DFT results

DFT-HSE06 gives trigonal Sc2InN3 in No. 164 a calculated bandgap of 2.10 eV.
DFT-HSE06 predicts that monoclinic lead titanium oxide in No. 11 (+1.5% biaxial strain in the (100) plane) has a calculated bandgap of 4.17 eV.
DFT-PBEsol predicts that orthorhombic Au3Ag in No. 25 (at 4.5 GPa) has a calculated bandgap of 0.00 eV.
DFT (LDA) predicts that hexagonal YNiSb in No. 194 (on the lattice of YNiAs) has a calculated bandgap of 0.00 eV.
DFT-HSE06 predicts that hexagonal NaBeAs in No. 194 has a calculated bandgap of 1.98 eV.
DFT-HSE06 predicts that hexagonal LaTiSi3 in No. 194 has a calculated bandgap of 0.00 eV.
evGW0@r2SCAN predicts that orthorhombic KSiO2H in No. 63 has a calculated bandgap of 8.39 eV.
HISS+SOC gives monoclinic LiHg2TlTe2Se2 in No. 5 a calculated bandgap of 0.72 eV.